First-principles data

r2SCAN meta-GGA run on AlTi2C (P6_3/mmc), Cl bound to the C vacancy, Cl coordinated by 6 Ti finished: shortest Cl-Ti distance = 2.28 Å, distance of Cl from the nearest ideal C site (a vacated one) = 0.00 Å